DFT results

We ran DFT (LDA) on Ga$_{2}$MgGeO$_{6}$ (R$\bar{3}$) and found that its formation enthalpy is -2.28 eV per atom.
We ran r2SCAN+rVV10 on Mo2Re2S3Te5 (P3m1) (at 2 GPa) and found that its cell length a is 3.388 Å, its unit-cell parameter c is 26.00 Å, its ρ is 8.343 g/cc, its ⟨d$_{NN}$⟩ is 2.576 Å, its shortest Te–neighbor distance in the first coordination shell is 2.678 Å and its longest Te bond length in the first coordination shell is 2.707 Å.
When TlNO$_{2}$ (P3$_{1}$21) ((0001) biaxial strain, ε = -1.2%) is calculated with hybrid DFT (HSE06), the calculated bandgap energy is 3.12 eV.
When CoCu11 (C2/m) (+1.5% biaxial strain in the (010) plane) is calculated with DFT (r2SCAN) (remark: doubtful), the energy difference ΔE with respect to the unstrained lattice is 4.751 meV atom⁻¹.
We ran DFT-PBEsol on CoNbGe (Pnma) (+2.25% axial strain along [001] at fixed cross-section) and found that its electronic DOS in a window of about ±0.4 eV centered on the Fermi energy is 0.646 states/eV per atom, its energy difference ΔE with respect to the unstrained lattice is 7.237 meV atom⁻¹ and its σ$_{uniaxial}$ (tensile > 0) is 7.511 GPa.
When Sn$_{3}$AlZn$_{4}$Ca$_{2}$ (C222) is calculated with DFT-PBEsol (remark: doubtful: the k-mesh, or the interpolation on it, may be too coarse), the cell length a is 6.212 Å and the unit-cell parameter c is 6.079 Å.
We ran PBEsol+SOC on AgZrMg (P4/nmm) and found that its electronic DOS in a window of about ±0.2 eV centered on the Fermi energy is 0.398 states/eV per atom.
We ran r2SCAN+rVV10 on WO$_{2}$ (I4$_{1}$/amd) (remark: doubtful) and found that its electronic DOS in a window of about ±0.2 eV centered on the Fermi energy is 0.276 states/eV per atom.
When Y$_{4}$In$_{3}$BN$_{8}$ (P3m1) is calculated with PBE0, the calculated bandgap energy is 1.75 eV.
When rhombohedral double perovskite TaBiBa$_{2}$O$_{6}$ (-2.4% axial strain in the [11$\bar{2}$0] direction) is calculated with DFT-PBEsol (remark: doubtful: the cells may differ in a second way, such as a distortion that only some of them made, so their differences needn't come from the stated change), the volume per atom is 15.5 Å³ per atom.
When SiSb$_{4}$Te$_{7}$ (P$\bar{3}$m1) ((0001) biaxial strain, ε = -2.4%) is calculated with r2SCAN+rVV10, the lattice strain perpendicular to the (0001) planes is 2.538 %.
We ran SevenNet-l3i5+D3(BJ) (machine-learned potential) on COSe (R3m) and found that its wavenumber of the lowest-lying optical phonon at the Brillouin zone centre (negative if imaginary) is 45.10 1/cm.
When AgNCO (P2$_{1}$/m) is calculated with rev-vdW-DF2, the electron band mass is 2.08 mₑ.
We ran DFT (LDA) on Pd$_{2}$GeSi (Pmma) (remark: doubtful: it includes the strain energy of another functional's geometry) and found that its formation enthalpy is -0.50 eV per atom.
We ran DFT (r2SCAN) on RhFe$_{3}$Si$_{4}$ (R3) and found that its net magnetization is 0.40 μB/atom.
We ran AK13 on Ti$_{2}$ZrBa$_{3}$O$_{9}$ (Amm2) ((001) biaxial strain, ε = -0.5%) (remark: doubtful) and found that its directional harmonic mean hole mass ⟨1/m$_{h}$*⟩⁻¹ is 1.690 mₑ.
We ran PBEsol+D3(BJ) on epsilon-SnCu$_{3}$ (Pmmn) and found that its electronic DOS in a window of about ±0.2 eV centered on the Fermi energy is 0.270 states/eV per atom.
When Ni$_{3}$IrV$_{4}$ (R$\bar{3}$m) is calculated with DFT-PBEsol, the electronic DOS in a window of about ±0.2 eV centered on the Fermi energy is 1.169 states/eV per atom, the degree of spin polarisation around E$_{F}$ is -18.13 % and the highest spin moment of any atom is 0.440 μB.
When Ni$_{3}$Pt$_{2}$CoFe$_{2}$ (Pmmm) (at 16 GPa) is calculated with DFT (r2SCAN), the volume per atom is 11.5 Å³ per atom.
When GaMo$_{2}$C (R$\bar{3}$m) is calculated with PET-MAD-S 1.6 (machine-learned potential) (remark: without LO-TO splitting), the highest Γ-point phonon frequency is 607 1/cm.
When K2TlBr3 (Immm) is calculated with DFT (r2SCAN) (remark: without LO-TO splitting), the highest Γ-point phonon frequency is 123 1/cm.
We ran DFT-PBEsol on PbPd$_{5}$As (P4/mmm) ((001) biaxial strain, ε = -1.6%) and found that its volume per atom is 16.2 Å³ per atom.
When AgLaSeSO$_{8}$ (P3m1) (+2.4% biaxial (0001) strain at constant perpendicular cell length) is calculated with HSEsol, the calculated smallest direct gap is 4.923 eV.
We ran DFT (r2SCAN) on Ti$_{4}$N$_{5}$ (I4/m) and found that its electronic DOS in a window of about ±0.2 eV centered on the Fermi energy is 0.230 states/eV per atom.